## m-hafnia, oxygen-site nitrogen
HSE06 hybrid DFT results
remark: shallow levels aren't counted
lowest stable charge state: -1 e

## zinc-blende ZnSe (F-43m), vacancy of Zn next to interstitial H
HSE06 hybrid DFT results
remark: shallow levels aren't counted
lowest stable charge state: -1 e